## Ga3Al4As7 (Imm2), neutral As-on-Al antisite defect (site 1 of 2), 28-atom host supercell, chemical potentials taken from the elemental phases
PET-OMat-S (machine-learned potential) results
defect formation energy: 2.11 eV

## MgLaPt2Al2 (P-3m1), (10-10) surface plane, 11.4-Å-thick slab
r2SCAN results
density of states within about 0.2 eV of the Fermi level: 0.588 states/eV per atom

## CsAcS2 (R-3m), (11-20) surface plane, 6.6-Å-thick slab
HSE06 results
ionization energy: 4.25 eV

## CdGa4Bi4S (R3m)
r2SCAN+D4 results
volume: 30.3 Å³/atom

## Cd3Hg2S3Se2 (C2)
OFR2 results
remark: doubtful: the gap is so narrow that the bands may be inverted
hole mass (harmonic mean over directions): 0.108 m_e

## In8Te3Se3S2 (Pm), neutral S-on-In antisite defect (site 8 of 8), supercell size: 32 atoms
r2SCAN results
net spin moment of the cell: 1 μB
largest spin moment on one atom: 0.429 μB

## SnGeTe3 (Ima2), (010) surface plane, 18.9-Å-thick slab
HSE12 results
remark: doubtful: it includes the strain energy of another functional's geometry
surface energy: 0.08 J/m2

## Hg2AlIn7Sb8Te2 (Pm)
N12 results
volume: 34.4 Å³/atom

## MoPt2 (Immm), (100) surface plane, 6.9-Å-thick slab
PET-MAD-S 1.6 (machine-learned potential) results
surface energy: 2.76 J/m2

## SrSi2-type BaSi2, neutral interstitial Si, 24-atom host supercell, Si-rich regime
PET-OMat-S (machine-learned potential) results
defect formation energy: 1.88 eV

## La2RuNi3 (R-3m), Zr substituting for La, 1 in 8
r2SCAN+SOC results
density of states within about 0.4 eV of the Fermi level: 0.770 states/eV per atom

## Ni2AuAgSn4 (C2/m)
LDA results
density of states within about 0.2 eV of the Fermi level: 0.457 states/eV per atom